crystal & symmetry & system & functional & remark & total magnetic moment per atom [Bohr magnetons per atom] \\
\hline
tetragonal Rh$_{3}$Mn$_{2}$In & P4/mmm & - & optB88-vdW & - & 1.4 \\
Pt3Ni4 & Immm & (010) surface, 8.9 Å film & WC & - & 0.6 \\
Fe4Pt3Ni & P4/mmm & (110) surface, 9.4 Å film & LDA & - & 1.7 \\
monoclinic Cu$_{3}$Co$_{3}$Ta$_{2}$ & Cm & (010) face, slab thickness = 7.2 Å & PBEsol & - & 0.1 \\
trigonal MnMg$_{2}$I$_{6}$ & P$\bar{3}$1m & - & LDA+U & - & 0.6 \\
hexagonal AgNi$_{2}$Co$_{3}$ & P$\bar{6}$m2 & (11$\bar{2}$0) face, slab thickness = 5.1 Å & PBEsol & - & 1.1 \\
monoclinic CoMnCa$_{2}$Ba$_{2}$N$_{4}$ & Cm & - & PBEsol & - & 0.2 \\
PtCo$_{2}$ & - & (001) film, thickness ≈ 11 Å, Ni substituted for the outermost Co & WC & - & 1.2 \\
MnCoTe2 & P-4m2 & - & LDA & doubtful & 0.5 \\
KMnF3 & - & (100) film, about 9 Å thick & HSE06 & not the ground state & 1.0 \\
tetragonal Al$_{3}$Rh$_{2}$Mn & P4/mmm & (101) face, slab thickness = 11.2 Å & PBEsol & - & 0.3 \\
orthorhombic Ni$_{2}$Pt$_{3}$Co & Cmmm & (010) face, slab thickness = 5.7 Å & PBEsol & - & 0.8 \\
XA-type CoFe$_{2}$Si & - & (110) face, slab thickness = 5.9 Å & PBEsol & - & 1.3 \\
monoclinic TaTiO$_{4}$ & P2/c & (010) face, slab thickness = 11.3 Å & PBEsol & - & 0.2 \\
IrW & - & (110) film, parent-cubic {100} orientation, thickness of about 8 Å, with replacement of the outermost iridium by cobalt & LDA & - & 0.0 \\
monoclinic Fe$_{2}$Sr$_{2}$BaSi$_{4}$O$_{14}$ & C2 & - & PBEsol & - & 0.3 \\
Rh5CoAl4 & P4/mmm & (110) surface, 4.2 Å film & vdW-DF & - & 0.3 \\
rhombohedral Mn$_{3}$Ge$_{2}$ & R$\bar{3}$m & (10$\bar{1}$1) face, slab thickness = 4.2 Å & r2SCAN & - & 2.2 \\
monoclinic Co$_{5}$Cr & C2/m & (100) face, slab thickness = 14.7 Å & r2SCAN & doubtful & 1.4 \\
monoclinic Sn$_{4}$CuCo$_{3}$Ag$_{2}$Ni$_{6}$ & Cm & - & r2SCAN & - & 0.3 \\
trigonal NiPt$_{2}$Co$_{3}$Si$_{3}$ & P3m1 & (11$\bar{2}$0) face, slab thickness = 5.7 Å & r2SCAN & - & 0.3 \\
monoclinic MnTiO$_{4}$ & P2/c & (001) face, slab thickness = 7.3 Å & r2SCAN & not the ground state & 0.5 \\
monoclinic VTe$_{2}$ & - & sheet, 2 ML & r²SCAN+D3(BJ) & - & 0.4 \\
orthorhombic AlNiO$_{4}$ & Pmmm & - & r2SCAN & - & 0.2 \\
Al$_{8}$Rh$_{2}$Fe & - & (001) film, thickness: approx. 11 Å, indexing: ordered cell, substitution: In for outermost Al & HISS & doubtful & 0.1 \\
Ag2MnAlS4 & C2 & - & optPBE-vdW & - & 0.5 \\
half-Heusler BiPtCe & - & - & r²SCAN+SOC & - & 0.3 \\
monoclinic Ni$_{5}$O$_{8}$ & C2/m & (100) face, slab thickness = 9.0 Å & r²SCAN+rVV10 & not the ground state & 0.3 \\
Ti6Al2C & Fm-3m & - & PBEsol+SOC & - & 0.2 \\
tetragonal CoBaGe & P4/nmm & - & PBEsol & - & 0.1 \\
trigonal AgCo & P3m1 & - & PBEsol & - & 0.9 \\
Sr2Ag2NiO2Se2 & I4/mmm & - & HSE06 & - & 0.2 \\